Calculated properties

formula, system, theory, remark, result
"CoSi2(111) without adsorbates, its outer trilayer consisting of one Co plane between two Si planes", "Si atom (bonded to 3 H and N; one of 3 alike) of intact adsorbed trisilylamine, adsorbate coverage of 0.91 per nm²", RPBE ΔSCF on r2SCAN+rVV10 geometries, "not checked against measurements; at best metastable, as a reacted form is lower", "Si 2p3/2 core-level shift (CLS) referenced to Si coordinated by 3 H and N in gas-phase SiH3(NSi2H6), aligned to the vacuum level by adding the adsorbate-free surface's work function -0.89 eV"
bare Ru(0001), "Si atom (bonded to 3 Cl and Si; one of 2 alike) of intact adsorbed Si2Cl6, coverage 0.99 per nm²", RPBE ΔSCF on r2SCAN+rVV10 geometries, "not checked against measurements; at best metastable, as a reacted form is lower", "Si 2p3/2 core-level shift (CLS) referenced to Si with 3 Cl and one Si as neighbors in the free Si2Cl6 molecule, with the surface's pre-adsorption work function added -1.41 eV"